PBEsol gives a slab cut parallel to the (001) plane of Tm (~8 Å thick) (remark: doubtful) a cell length a of 3.545 Å, an average nearest-neighbor distance of 3.545 Å and an out-of-plane distance between the outermost atoms of 5.030 Å.

r2SCAN predicts that Al substituting for Ni (6-fold site) in ScNi5 (space group P6/mmm) (6.67% Al) has a cell length a of 4.738 Å, a c-axis lattice parameter of 3.919 Å, a ⟨d⟩ from the doped site to its 6 NNs of 2.422 Å and a volumetric strain based on volume per atom of 1.526 %.

r2SCAN gives Cr on the Ti site in ZrTiMoCu intermetallic (space group #216) (site fraction 1/8) a cell length a of 6.396 Å, a ⟨d⟩ from the doped site to its 8 NNs of 2.762 Å and a volumetric strain based on volume per atom of -0.407 %.

r2SCAN predicts that rock-salt InP has a cell length a of 5.495 Å, a mass per unit volume of 5.835 g cm⁻³, an average nearest-neighbor distance of 2.748 Å and an average nearest-neighbor distance around In (CN = 6) of 2.748 Å. Experiment gives InP (F-43m) a density of 4.787 g/cm³ (300 K).